We ran PBE on Zn substituting for Ga in Sc2InGaN4 (P2/m) (1 in 4) and found that its cell parameter a is 5.440 Å, its b-axis lattice constant is 3.234 Å, its cell parameter along the c axis is 5.581 Å, its ⟨d⟩ from the doped site to its 6 NNs is 2.310 Å and its volume change per atom is 0.465 %.